Computed values

compound	case	functional	quadrupole coupling eQVzz/h of ²⁷Al [MHz]	net spin on the atom (in its Voronoi cell) [electrons]
w-aluminum nitride	zirconium replacing aluminum adjacent to a nitrogen-site vacancy (ZrAl–VN), charge +1, spin 1/2, about Cs symmetry, nucleus: Al with 3 N at 1.86 to 1.90 Å, 3.04 Å from the atom with the most spin, mean of 2 alike	r2SCAN on HSE06 geometries	9.45	0.049